First-principles data

PBEsol run on (11-20) h-tungsten trioxide surface (space group P6/mmm, hexagonal), 12.3 Å thin film finished: ionisation energy = 6.51 eV
r2SCAN run on monoclinic ZrTi₃Mo₄Si₈ (space group C2, monoclinic), neutral Ti-on-Mo antisite (next to 6 Si), 32-atom cell, μ_i = μ_i(pure element) finished: ΔE_f = -0.49 eV
PBEsol run on cubic Cr₆Cu₂CN (space group Fm-3m, cubic) (remark: doubtful: the average over energy may be far from the value at the Fermi level itself, and can even change the other way) finished: density of states within about 0.4 eV of the Fermi energy = 1.238 states/eV per atom
r2SCAN run on trigonal Mg₄Sn₃SiN₈ (space group P3m1, trigonal) finished: mixing enthalpy with respect to P3m1 MgSiN₂ and P3m1 MgSnN₂ = -5.606 meV/atom
r2SCAN run on (10-10) rhombohedral TaNb₂N₃ surface (space group R32, rhombohedral), 7.4 Å thin film finished: vacuum work function = 4.20 eV
PBEsol run on (0001) C40 HfSn₂ surface, 5.1 Å thin film (remark: doubtful: it includes the strain energy of another functional's geometry) finished: surface energy = 1.23 J/m2
PBEsol run on (11-20) rhombohedral ScZnInO₄ surface (space group R3m, rhombohedral), 8.5 Å thin film finished: average distance from each atom to its closest neighbor = 1.985 Å, film thickness measured between the outermost atomic centers = 6.964 Å, minimum nearest-neighbour distance = 1.877 Å
PBE+D3 run on tetragonal AlPS₂Se₂ (space group P-4, tetragonal), neutral P self-interstitial, 24-atom simulation cell (remark: doubtful) finished: net spin magnetic moment per cell = 0.000 μB, maximum atom-resolved spin moment = 0.000 μB